Calculations on ZrO₂ (polar orthorhombic Pca2₁) doped with Al on 6.25% of the cation sublattice and charge-balanced by vacancies on 1.56% of O sites ((001) film at +2% biaxial strain, one quasi-random Zr30Al2O63 cell, lowest unconstrained path found for polarization reversal in 32 formula units) with HSE06 on r2SCAN+rVV10 geometries (remark: the polar phase is strongly distorted) yield a calculated energy band gap (at the transition state) of 5.21 eV. Calculations on h-BN-like AlN with 8.33% In substitution on the cation sublattice, layers constrained to be planar (clamped to the wurtzite phase's (0001) plane at +1% biaxial strain, one quasi-random Al44In4N48 cell) with r2SCAN+rVV10 (remark: the same calculation in HSE06 missed its lab check) yield a calculated energy band gap (counting any defect levels) of 3.43 eV. Calculations on wurtzite AlN with 8.33% Be and 8.33% Si on the cation sublattice (stress-free, one quasi-random Al40Be4Si4N48 cell) with HSE06 hybrid DFT (remark: this method missed its lab check) yield a calculated energy band gap (counting any defect levels) of 5.28 eV. With HSE06 on r2SCAN+rVV10 geometries, we obtain for the polar AbA BcB configuration of parallel bilayer WSe₂ (under a vertical pressure of 8 GPa, sites lettered from the bottom, anions in capitals) (remark: not checked against measurements) a calculated energy band gap of 1.30 eV.